First-principles data

Within DFT (r2SCAN), Sc$_8$CP$_3$Se$_4$ in R$\bar{3}$m is found to have a real part ε$_1$ of the complex permittivity for 633 nm light of 9.2 and an imaginary part of the dielectric constant at a wavelength of 633 nm of 6.5.